{"formula": "intermediate of the gas-phase ligand exchange Pt(MeCp)(CH3)3 + AlH3 → PtH(MeCp)(CH3)2 + AlH2(CH3)", "case": "2S+1 = 1, both reactant-side and product-side bonds present", "xc": "r2SCAN-D4//ωB97X-D3(BJ)", "remark": "not checked against measurements", "298 K enthalpy referenced to the isolated reactants [kJ mol⁻¹]": -53.9}
{"formula": "calcium-doped tetragonal HfO₂ (space group P42/nmc) with Ca on 3.12% of its cation sites and compensating vacancies on 1.56% of its O sites", "case": "coherent with the (001) plane of the polar phase at -1% biaxial strain, in its own most stable orientation, one SQS supercell (Hf₃₁CaO₆₃)", "xc": "HSE06 on r2SCAN+rVV10 geometries", "remark": "not checked against measurements", "calculated bandgap (counting any defect levels) [eV]": 5.8}
{"formula": "amorphous In-Ga-Zn oxide (In:Ga:Zn = 2:1:1)", "case": "Ga atom (bonded to 4 O; 3.83 Å from the defect) at an O vacancy holding one H (charge -1; as H on metal; the missing O was bonded to 4 In; nearest metals In at 1.9 Å, In at 2.4 Å, In at 2.7 Å, In at 2.9 Å and In at 3.5 Å)", "xc": "LAK on r2SCAN geometries", "remark": "such values missed their lab check; a learned potential made the glass; it may ionize in a larger cell; metals trap two of the electrons, and in HSE06 such forms are almost never as stable as charge +1", "nuclear quadrupole coupling constant C_Q of ⁷¹Ga [MHz]": 20.1}
{"formula": "alpha-phase Al₂O₃ with a clean exposed (0001) plane", "case": "ordered monolayer of the alcohol C8H18O (R-OH → RO* + H*, R = octyl, H* on a surface anion), coverage 5.11 molecules nm⁻², 1 per surface cell", "xc": "optB88-vdW on rev-vdW-DF2 geometries", "remark": "this kind of calculation missed its lab check; such changes were mostly too negative", "ΔWF upon coating (vacuum-level offset, band bending not included) [eV]": 1.18}
{"formula": "borophosphosilicate glass with three B and two P to 14 Si (modelled as Si28B6P4O75)", "case": "reaction P-O + H2 → P-H + H-O of one molecule with one P-O bond, at the bond with the lowest transition state found", "xc": "PBE0-D3(BJ) on r2SCAN+rVV10 geometries", "remark": "barely checked against measurements; the glass is a bond-switching model; probably about 0.2 eV too low, to judge by coupled cluster on molecules; a higher saddle may lie on the way; the H passes by way of another atom", "activation barrier ΔE‡ referenced to the molecule's most stable precursor state at the bond [eV]": 0.98}
{"formula": "TS2 structure for aqueous-phase Ge–Si scission of GeH₃-SiH₃ (a molecular model of SiGe) by the OH⁻ anion", "case": "3 further explicit waters, etchant at 1 mol/L, direct path with no adduct; at this point: H transfer", "xc": "B3LYP-D4/C-PCM", "Ge-Si bond distance (bond to the leaving group) [Å]": 4.162, "magnitude of the imaginary frequency ν‡ [cm⁻¹]": 1190}
{"formula": "isolated GaN(101̄0) slab of 6 cation planes built from the P6_3mc wurtzite phase", "case": "2×1 in-plane cell, uptake of 2 NH₃ per face per 33 Å²", "xc": "r2SCAN+rVV10", "remark": "not checked against measurements; sensitive to the arrangement of H", "unsigned vacuum potential jump ΔV_vac between opposite faces [eV]": 0.00, "ΔIP vs. bare film (bulk VBM reference, mean of both surfaces) [eV]": -0.72}
{"formula": "aminated monoclinic HfO2(001), with 3.8 bridging NH2 and 3.8 bridging OH per nm²", "case": "N atom (bonded to 2 H and C, and to Hf of the surface; donating an H bond to O) of intact adsorbed aniline, coverage 0.95 per nm²", "xc": "r2SCAN+rVV10", "remark": "the surface is metastable, as it has a lower form", "smallest bonded N–H distance [Å]": 1.01, "longest N–H bond length [Å]": 1.02, "nitrogen–carbon bond length [Å]": 1.42, "adsorbate–substrate bond distance d(N–Hf) [Å]": 2.56, "H-to-acceptor separation in the H bond donated to oxygen [Å]": 2.05, "height above the topmost non-hydrogen atom of the adsorbate-free surface [Å]": 1.1}
{"formula": "calcium-doped tetragonal Hf₀.₅Zr₀.₅O₂ (space group P42/nmc) with Ca on 3.12% of its cation sites and compensating vacancies on 1.56% of its O sites", "case": "coherent with the (001) plane of the polar phase at -1% biaxial strain, in its own most stable orientation, one SQS supercell (Zr₁₆Hf₁₅CaO₆₃)", "xc": "r²SCAN", "remark": "not checked against measurements", "shortest pseudocubic lattice parameter [Å]": 5.005, "intermediate pseudocubic lattice parameter [Å]": 5.107, "length of the longest pseudocubic cell edge [Å]": 5.216}
{"formula": "pristine wurtzite ZnO(101̄0)", "case": "O atom (in ClMoO2; bonded to Mo, and to Zn of the surface) of the adsorbed product of the step MoO2Cl2 → MoO2Cl* + Cl*, coverage 0.75 × 10¹⁴ cm⁻²", "xc": "PBEsol ΔSCF on r2SCAN+rVV10 geometries", "remark": "not checked against measurements; the product may have lower forms; less sure, as electrons probably drifted into a level that the hole pulls down", "O 1s binding energy shift relative to O bonded to Mo in gas-phase MoO₂Cl₂ [eV]": -2.30}
{"formula": "amorphous SiO₂ after drying, with exposed, strained Si and a free OH coverage of 1.4 per nm²", "case": "reaction O-H* + HfCl4 → O-HfCl3* + HCl at a full inhibitor layer of aniline (bound by aniline → C6H6N* + H*; 1.4 per nm²), less one molecule per cell,, simulation cell cross-section 1.45 nm²", "xc": "r2SCAN+rVV10", "remark": "not checked against measurements; one patch of a glass that a learned potential made; the slab has a lower form", "TS energy relative to separated reactants [eV]": -0.15, "activation barrier relative to the adsorbed state [eV]": 1.30, "inhibitor-induced shift in transition-state energy (inhibited minus uninhibited surface, each at its best site) [eV]": 0.18, "reaction energy to the adsorbed products, relative to the separated reactants [eV]": -0.75, "reaction energy from the separated reactants to the separated products [eV]": -0.16}
{"formula": "zinc-blende Si₀.₅Ge₀.₅", "case": "B interstitial, an ordered alloy, charge 0, spin 1/2, about Cs symmetry, nucleus: Si with 4 Ge at 2.32 to 2.41 Å, 2.32 Å from the atom with the most spin, mean of 2 alike", "xc": "HSE", "remark": "this charge is never the stable one; the isotropic part lacks core polarization", "isotropic HFCC of ²⁹Si [MHz]": -20.6, "anisotropic ²⁹Si hyperfine constant b (A∥ = a + 2b) [MHz]": -1.91}
{"formula": "β-Si3N4(0001) with 6.0 OH and 6.0 NH per nm²", "case": "reaction O-H* + Hf(NO3)4 → O-Hf(NO3)3* + HNO3, 1.50 nm² cell", "xc": "r2SCAN+rVV10", "remark": "the slab has a lower form", "Hf-O distance of the bond formed in the reaction, in the product geometry [Å]": 1.90}
{"formula": "peroxide state of self-trapped holes (charge +2) in amorphous Ga-Zn oxide with cation ratio Ga:Zn = 1:2", "case": "on atoms within a few Å of an O site at the top of the valence band, originally bonded to Zn at 1.89 Å, Zn at 1.94 Å, Zn at 1.96 Å, Zn at 1.97 Å, Fermi level at the conduction band minimum, against the perfect film", "xc": "r²SCAN", "remark": "a learned potential made the glass; not checked against measurements, and a related check on crystals missed; one site in one model; the holes would rather be in the valence band", "formation energy of the defect in the +2 charge state [eV]": 4.31}
{"formula": "SiH(NMe2)3 adsorbed on bare anatase TiO2(101)", "case": "coverage 0.86 per nm², reacted: its Si on 1 O, rearranged, and in the adsorbate 1 Si-H bond opened and 1 N-H bond formed", "xc": "RPBE-D3//r2SCAN+rVV10", "remark": "not checked against measurements; electrons probably enter the slab's conduction band, so it's sensitive to the cell and method; other products may be lower", "reactive adsorption energy relative to the gas-phase molecule (negative = exothermic) [eV]": -1.82}
{"formula": "an isolated pair of neutral N and Lu atoms", "case": "lowest electronic state found, relative to the separate atoms", "xc": "scalar-relativistic MP2", "remark": "not checked against measurements; less sure, as one determinant describes the pair poorly", "interatomic potential energy U(r) at r = 1 Å [eV]": 39.65, "interatomic potential energy U(r) at r = 1.1 Å [eV]": 21.63, "interatomic potential energy U(r) at r = 1.2 Å [eV]": 11.08, "interatomic potential energy U(r) at r = 1.4 Å [eV]": 0.686}
{"formula": "As dangling bond (backed by two Ga and one As) near the interface of Al2O3 on As-terminated GaAs(001)", "case": "1.2 Å into the GaAs from interface 1, the upper As-terminated (001) face of GaAs against Al2O3, total charge 0, reaction: As• + H2 → As-H + H", "xc": "RPBE + transition-state theory with a kT/h prefactor", "remark": "one path at one site in one model; a route with other bond changes is lower; the released atom ends up bonded, not free; not checked against measurements", "decadic logarithm of the forward rate constant in 1/s, corrected for zero-point energy, at 125 °C": 2.3, "decadic logarithm of the forward rate constant in 1/s, corrected for zero-point energy, at 400 °C": 6.9, "log10 kr (s⁻¹, ZPE-corrected, T = 125 °C)": 8.2, "log10 kr (s⁻¹, ZPE-corrected, T = 400 °C)": 10.4}
{"formula": "bcc W(100) with a flat, clean surface", "case": "161 Å² surface cell", "xc": "PBEsol + Boltzmann transport", "remark": "the same calculation in r2SCAN missed its lab check; the bare face reconstructs in this cell", "surface diffuseness 1 − p (0 = fully specular)": 0.479, "Δρ·d per surface, thick-film limit [μΩ cm nm]": 8.29, "diffuse fraction (1 − p) for the unrelaxed atomic positions, 0 for mirror-like reflection": 0.584, "resistivity increase due to surface scattering times film thickness, per surface, for thick films with specularity set to zero [μΩ cm nm]": 17.31}
{"formula": "hydrogen-passivated germanium (110) surface", "case": "reaction SiHCl3(g) + H* → SiHCl2* + HCl(g) (exchange with a surface group; the two bonds swap partners) at a surface Ge atom, periodic surface cell, 1.36 nm²", "xc": "HSE06-D3(BJ)//r2SCAN+rVV10", "remark": "not checked against measurements", "adsorption energy before reaction (negative if bound) [eV]": -0.39, "reaction energy from separated reactants to separated products [eV]": 0.39, "reaction energy ΔE, separated reactants → adsorbed products (before desorption) [eV]": 0.14, "desorption energy of the gas-phase product [eV]": 0.25}
{"formula": "amorphous Ga₂O₃ (a-Ga₂O₃)", "case": "O atom (bonded to 3 Ga; 3.18 Å from the defect) at an O vacancy (charge 0; the missing O was bonded to 3 Ga; nearest metals Ga at 1.5 Å, Ga at 1.7 Å, Ga at 2.0 Å, Ga at 2.8 Å and Ga at 3.1 Å)", "xc": "HSE06 on r2SCAN geometries", "remark": "such values missed their lab check; a learned potential made the glass", "¹⁷O QCC (C_Q) [MHz]": 4.99}
{"formula": "gas-phase dissociative electron attachment e⁻ + SeH(SiMe3) → SeH + SiMe3⁻", "xc": "CCSD(T)//ωB97X-D3(BJ)", "remark": "not checked against measurements", "thermochemical threshold at 0 K [eV]": 2.60}
{"formula": "gas-phase dissociative ionization e⁻ + GeH2(py) → GeH(py)⁺ + H + 2 e⁻", "case": "py: pyridine", "xc": "B2GP-PLYP-D3(BJ)//ωB97X-D3(BJ)", "remark": "not checked against measurements", "thermochemical threshold at 0 K [eV]": 8.59}
{"formula": "dissociation step Al(CH₃CH(CH₂)CH₃)Br_ads → Al(CH₃CH(CH₂)CH₃)_ads + Br_ads at the Al/Sc-terminated (111) face of Al₃Sc", "xc": "rev-vdW-DF2", "remark": "this method missed its lab check", "activation barrier relative to the adsorbed reactant [eV]": 0.11}
{"formula": "SiH₂Cl₂ coadsorbed with a pre-existing acetylacetonate adlayer (1.9 acac per nm²) on a Ni/Si-terminated NiSi(111) slab", "case": "1.54 nm² cell, acac: acetylacetonate", "xc": "optB88-vdW//rev-vdW-DF2", "remark": "the same calculation in rev-vdW-DF2 missed its lab check on clean surfaces; the clean surface's cell may differ in width; it binds differently on the clean surface", "E_ads − E_ads(clean surface), positive if weaker [eV]": 0.01}
{"formula": "tetragonal BaMg₂Si₂", "sg": "I4/mmm", "case": "r2SCAN-relaxed structure", "xc": "r2SCAN + Boltzmann transport with a constant mean free path", "remark": "this method missed its lab check; the bands' parts of the mean Hall coefficient nearly cancel, so unequal scattering could change even its sign", "apparent carrier conc. n_Hall at 295 K (from magnitude of avg. RH) [×10²² cm⁻³]": 0.710, "μH(295 K) per nm of mean free path [cm2/V·s]": 1.36}
{"formula": "gaseous CH2I2", "case": "name: diiodomethane", "xc": "PBE0-D3(BJ)//ωB97X-D3(BJ)", "vertical IP [eV]": 9.04}
{"formula": "In-O scission by HOAc (aqueous, In₂O₃ modeled as the cluster In(OH)₂(H₂O)-OIn(OH)₂(H₂O))", "case": "+3 explicit H₂O, c(etchant) = 1 mol/L, metal first coordinates the entering group, alternative to the most favorable path found", "xc": "r2SCAN-D4/SMD//B3LYP-D4", "remark": "this method missed its lab check; the metal has fewer neighbors than in many solids, so may react far more easily than its film; the metal may hold too few waters; ωB97M-V's barriers on metals are below measured ones; forms with a further bridge, which can be much lower, were left out", "overall free-energy barrier ΔG‡ (25 °C, largest climb from the reactants or any earlier minimum) [kJ mol⁻¹]": 47.2}
{"formula": "HfF₄/H(1 ML, fcc)/Ru(0001)", "case": "not dissociated, surface concentration 0.99E14 cm-2", "xc": "rev-vdW-DF2", "remark": "not checked against measurements", "adsorption energy, defined as E(adsorbate/surface) − E(surface) − E(free adsorbate) [eV]": -0.28}
{"formula": "aqueous half-reaction [Ru(C4H4O6)(H2O)4]⁺ + e⁻ ⇌ [Ru(C4H4O6)(H2O)3] + H2O", "case": "ligand, in any protonation state: L-tartrate", "xc": "r2SCAN-D4/SMD//B3LYP-D4 with 12 explicit outer waters", "remark": "the method's mean absolute error on like measurements is 0.30 V; a structure keeps a stray imaginary mode", "standard reduction potential vs. SHE [V]": -0.53}
{"formula": "magnesia (MgO)", "case": "Tc-for-Mg substitution, lowest formation energy configuration for each q", "xc": "HSE", "remark": "the supercell may bias an open shell's anisotropy; not checked against measurements", "lower bound over defect orientations of the formation energy change per unit tensile biaxial strain in the (001) plane, defect charge 0 [meV/%]": -50, "(dE_f/dε_∥)_max over orientations, (001) biaxial strain, tension positive, q = 0 [meV/%]": -20, "strain derivative of the defect formation energy for uniaxial stress along [110] (tensile strain positive), charge state 0, minimum over defect orientations [meV/%]": -24, "rate of change of the formation energy with uniaxial-stress tensile strain along [110], q = 0, highest value over orientations [meV/%]": -10}
{"formula": "low-density amorphous InGaZnO₄ (5.24 g/cm³)", "case": "O atom (of those within 4 Å) whose 1s level changes most at an O vacancy (charge 0)", "xc": "r2SCAN with a full core hole", "remark": "such values missed their lab check; a learned potential made the glass; some sites include a lasting rearrangement of the glass", "centre of gravity of the oxygen K-edge absorption spectrum over 528–548 eV, with 1 eV broadening and calibration to the measured peak of ZnO, averaged across 17 sites [eV]": 538.52, "lowest O K-edge XAS centroid among 17 sites (528–548 eV window, 1 eV broadening, aligned to the experimental peak of ZnO) [eV]": 538.11, "maximum over 17 sites of the intensity-weighted mean energy of the O K-edge absorption in the 528–548 eV range, with 1 eV broadening and calibration to the measured ZnO peak [eV]": 538.81, "1σ(E_centroid) for O K-edge XAS over 17 sites [eV]": 0.23, "spectral centroid Ec of the O K-edge absorption over 528–548 eV at 1 eV broadening, calibrated using the measured ZnO peak and averaged over the 4 sites with 1 In + 2 Ga coordination [eV]": 538.57, "normalized first moment of the O K-edge absorption spectrum over 528–548 eV (1 eV broadening, calibrated to the measured ZnO peak, 3-site average for O bound to 1 In, 1 Ga and 1 Zn) [eV]": 538.47}
{"formula": "gas-phase ion-pair formation e⁻ + AlMe(hfac) → AlMe⁺ + hfac⁻ + e⁻", "case": "hfac: hexafluoroacetylacetonato", "xc": "ωB97M-V//ωB97X-D3(BJ)", "remark": "not checked against measurements", "thermochemical threshold at 0 K [eV]": 8.95}